First-principles data

1. GaAl4N2P3 [R3m], +1.6% biaxial strain in the (10-10) plane, other dimensions held: r2SCAN energy relative to the unstrained structure 6.812 meV per atom, avg. in-plane stress (+ = tension) 4.119 GPa
2. gamma-WO3, +1.5% equibiaxial strain in (010): PBEsol energy relative to the unstrained structure 3.167 meV per atom, avg. in-plane stress (+ = tension) 2.422 GPa
3. CdCN2 [R-3m], -0.8% equibiaxial strain in (0001): vdW-DF3-opt1 energy relative to the unstrained structure 0.762 meV per atom, avg. in-plane stress (+ = tension) -1.071 GPa
4. GeS2 [I-42d], [001] axis strained uniaxially by +1.5%: PBEsol energy relative to the unstrained structure 0.244 meV per atom, stress along the uniaxial loading direction (positive for tension) 0.221 GPa